First-principles data

optPBE-vdW gives BaCdGaGe2 (I-4m2, No. 119) a volume of 26 Å³ per atom.

r²SCAN+rVV10 predicts that IrNiCuAl3 (P4mm, No. 99) has a volume of 13 Å³ per atom.